Calculated properties

r2SCAN+U with HSE06's shift run on amorphous Si66Al26La8 oxynitride with 56% N (remark: a learned potential made the glass) finished: calculated Tauc band gap = 4.817 eV, refractive index at a wavelength of 633 nm = 1.881
r2SCAN with HSE06's shift run on Sb₂₁Se₆₅Te₁₄ glass finished: calculated Tauc band gap = 1.252 eV, refractive index at a wavelength of 1550 nm = 3.119
r2SCAN+U with HSE06's shift run on 75SiO₂–16.2P₂O₅–8.8La₂O₃ glass (mol%) (remark: a learned potential made the glass) finished: calculated Tauc band gap = 6.972 eV, refractive index at a wavelength of 633 nm = 1.562
r2SCAN with HSE06's shift run on As₂₀Sb₁₁Te₆₉ glass (remark: a learned potential made the glass; this method failed a lab check: Tauc gap, between like materials) finished: calculated Tauc band gap = 0.674 eV
r2SCAN with HSE06's shift run on Ge₇Te₅₅Se₃₈ glass finished: calculated Tauc band gap = 0.881 eV, refractive index at a wavelength of 1550 nm = 3.649
r2SCAN with HSE06's shift run on Ge₃₇In₁₂Te₅₁ glass (remark: a learned potential made the glass; this method failed a lab check: Tauc gap, between like materials) finished: calculated Tauc band gap = 0.405 eV
r2SCAN with HSE06's shift run on Ge₁₄Te₄₆Se₄₀ glass (remark: a learned potential made the glass; this method failed a lab check: Tauc gap, between like materials) finished: calculated Tauc band gap = 0.903 eV
r2SCAN with HSE06's shift run on Sb₃₆Ge₁₇Te₄₇ glass (remark: a learned potential made the glass; this method failed a lab check: Tauc gap, between like materials) finished: calculated Tauc band gap = 0.499 eV
r2SCAN with HSE06's shift run on Sb₃₅Se₆₅ glass finished: calculated Tauc band gap = 1.497 eV, refractive index at a wavelength of 1550 nm = 3.085
r2SCAN with HSE06's shift run on Ge₇Te₅₄S₃₉ glass finished: calculated Tauc band gap = 0.907 eV, refractive index at a wavelength of 1550 nm = 3.388
r2SCAN with HSE06's shift run on Sb₁₈Se₈₂ glass finished: calculated Tauc band gap = 1.491 eV, refractive index at a wavelength of 1550 nm = 2.802
r2SCAN with HSE06's shift run on As₁₅Se₆₁Te₂₄ glass finished: calculated Tauc band gap = 1.205 eV
r2SCAN with HSE06's shift run on As₁₇Se₅₅Te₂₈ glass finished: calculated Tauc band gap = 1.165 eV, refractive index at a wavelength of 1550 nm = 3.144
r2SCAN+U with HSE06's shift run on Si₀.₇₁La₀.₂B₀.₀₉O₁.₅₆₅N₀.₁₉₃ glass (remark: a learned potential made the glass) finished: calculated Tauc band gap = 5.613 eV, refractive index at a wavelength of 633 nm = 1.675
r2SCAN with HSE06's shift run on amorphous Sb48Ge22Te30 (remark: a learned potential made the glass; this method failed a lab check: Tauc gap, between like materials) finished: calculated Tauc band gap = 0.220 eV
r2SCAN with HSE06's shift run on As₁₉Te₈₁ glass finished: calculated Tauc band gap = 0.630 eV
r2SCAN with HSE06's shift run on Sb₃₀P₈Te₆₂ glass (remark: a learned potential made the glass; this method failed a lab check: Tauc gap, between like materials) finished: calculated Tauc band gap = 0.631 eV
r2SCAN+U with HSE06's shift run on Si₀.₇₈La₀.₁₆B₀.₀₆O₀.₈₆₈N₀.₆₈₂ glass (remark: a learned potential made the glass) finished: calculated Tauc band gap = 4.773 eV, refractive index at a wavelength of 633 nm = 1.827
r2SCAN with HSE06's shift run on amorphous Sb29As18Te53 (remark: a learned potential made the glass; this method failed a lab check: Tauc gap, between like materials) finished: calculated Tauc band gap = 0.653 eV
r2SCAN with HSE06's shift run on As₈Se₅₆Te₃₆ glass finished: calculated Tauc band gap = 1.087 eV, refractive index at a wavelength of 1550 nm = 3.253
r2SCAN with HSE06's shift run on amorphous Sb33Te67 (remark: a learned potential made the glass; this method failed a lab check: Tauc gap, between like materials) finished: calculated Tauc band gap = 0.641 eV
r2SCAN+U with HSE06's shift run on 79.5SiO₂–20.5La₂O₃ glass (mol%) (remark: a learned potential made the glass) finished: calculated Tauc band gap = 6.449 eV, refractive index at a wavelength of 633 nm = 1.703
r2SCAN+U with HSE06's shift run on 44.4Al₂O₃–49.6SiO₂–6La₂O₃ glass (mol%) (remark: a learned potential made the glass) finished: calculated Tauc band gap = 6.229 eV, refractive index at a wavelength of 633 nm = 1.639
r2SCAN with HSE06's shift run on Ge₃₀Sn₉Te₆₁ glass (remark: a learned potential made the glass; this method failed a lab check: Tauc gap, between like materials) finished: calculated Tauc band gap = 0.316 eV
r2SCAN with HSE06's shift run on As₃₀Ge₁₅Sb₁₃Te₄₂ glass (remark: a learned potential made the glass; this method failed a lab check: Tauc gap, between like materials) finished: calculated Tauc band gap = 0.646 eV
r2SCAN with HSE06's shift run on Ge₂₇Ga₁₄Si₁₃Te₄₆ glass (remark: a learned potential made the glass; this method failed a lab check: Tauc gap, between like materials) finished: calculated Tauc band gap = 0.708 eV
r2SCAN with HSE06's shift run on Ge₆Te₇₈Se₁₆ glass finished: calculated Tauc band gap = 0.727 eV
r2SCAN with HSE06's shift run on amorphous Ge31Sb23Te30Se16 (remark: a learned potential made the glass; this method failed a lab check: Tauc gap, between like materials) finished: calculated Tauc band gap = 0.586 eV
r2SCAN with HSE06's shift run on As₂₂Te₇₈ glass finished: calculated Tauc band gap = 0.741 eV, refractive index at a wavelength of 1550 nm = 4.238
r2SCAN with HSE06's shift run on Ge₅Te₈₁Se₁₄ glass finished: calculated Tauc band gap = 0.706 eV
r2SCAN with HSE06's shift run on Si₂₈Ge₂₀Sb₁₈Se₃₄ glass (remark: a learned potential made the glass; this method failed a lab check: Tauc gap, between like materials) finished: calculated Tauc band gap = 0.889 eV
r2SCAN+U with HSE06's shift run on 70.1SiO₂–14.9Al₂O₃–11.7La₂O₃–3.2B₂O₃ glass (mol%) (remark: a learned potential made the glass) finished: calculated Tauc band gap = 6.575 eV, refractive index at a wavelength of 633 nm = 1.625